DFT results

1. KMo2Cl7 [C2]: r²SCAN net spin moment 0.00 μ_B/atom
2. Lu3H2Te3F [P-62m]: r2SCAN+rVV10 net spin moment 0.00 μ_B/atom
3. thorium protactinium carbide ThPaC₂ [I4₁/amd, tetragonal]: r²SCAN net spin moment 0.00 μ_B/atom
4. barium beryllium arsenide Ba₂BeAs₂ [Pnnm, orthorhombic]: r2SCAN+rVV10 net spin moment 0.00 μ_B/atom
5. sodium zirconium antimonide NaZrSb [P4/nmm, tetragonal]: r²SCAN net spin moment 0.12 μ_B/atom
6. Mo₃BC [Cmcm, orthorhombic]: r²SCAN net spin moment 0.00 μ_B/atom
7. Lu-Pa-Ir compound LuPaIr₂ [Amm2, orthorhombic]: r²SCAN net spin moment 0.00 μ_B/atom
8. sodium strontium titanium selenide Na₂SrTiSe₄ [Fddd, orthorhombic]: GGA-PBE net spin moment 0.00 μ_B/atom
9. lithium lead lutetium oxide LiPbLuO₄ [Imma, orthorhombic]: r²SCAN net spin moment 0.00 μ_B/atom
10. cesium cadmium zinc chloride Cs₂CdZnCl₆ [Fm3̄m, cubic]: r2SCAN+rVV10 net spin moment 0.00 μ_B/atom
11. lutetium copper selenide LuCuSe₂ [P3m1, trigonal]: GGA-PBE net spin moment 0.00 μ_B/atom
12. Cu3FeF6 [R-3]: r2SCAN+U net spin moment 0.00 μ_B/atom
13. hafnium titanium carbide HfTi₈C [R3m, rhombohedral]: r²SCAN net spin moment 0.00 μ_B/atom
14. lithium actinium telluride LiAcTe₂ [Fm3̄m, cubic]: GGA-PBE net spin moment 0.00 μ_B/atom
15. cubic CaSiO₃ perovskite: r2SCAN0 net spin moment 0.00 μ_B/atom
16. manganese rhenium technetium oxide Mn₂ReTcO₆ [R3, rhombohedral]: r2SCAN+U net spin moment 0.00 μ_B/atom
17. lithium nickel oxide LiNiO₂ [C2/c, monoclinic]: r²SCAN net spin moment 0.00 μ_B/atom
18. Rb-Pt-Hg-Tl compound RbPt₂HgTl [I4̄m2, tetragonal]: r²SCAN net spin moment 0.00 μ_B/atom
19. FeCoGa [P63/mmc]: GGA-PBE net spin moment 1.10 μ_B/atom
20. lanthanum magnesium platinum silicide LaMgPt₂Si [P4/nmm, tetragonal]: GGA-PBE net spin moment 0.00 μ_B/atom
21. iron fluoride FeF₅ [Cmcm, orthorhombic]: r2SCAN+U net spin moment 0.00 μ_B/atom
22. BiB3O3S3 [R3]: HSE06+D3 net spin moment 0.00 μ_B/atom
23. CsSb(PO₄)₂ [P3̄, trigonal]: HSE net spin moment 0.00 μ_B/atom
24. Cs-Bi compound Cs₃Bi [Pm3̄m, cubic]: r²SCAN net spin moment 0.00 μ_B/atom